Computed values

Compound & Symmetry & System & Functional & net magnetic moment μ [μ_B/atom] \\
\hline
Cs2CuMnCl6 (100) & I4/mmm & 7.2 Å thick film & r²SCAN & 0.40 \\